Calculated properties

compound  symmetry  method  computed E_g [eV]
Na2TeF6  P312, trigonal  DD-r2SCANH  7.4